* ordered Hf₀.₅Zr₀.₅O₂ [I4₁/a]: WC (remark: doubtful: it includes the strain energy of another functional's geometry) relative energy vs. the Pmmn polymorph 0.12 meV per atom
* Ta₂O₅ [Cmmm]: LDA (remark: doubtful: it includes the strain energy of another functional's geometry) relative energy vs. the Pmmn polymorph -1.07 meV per atom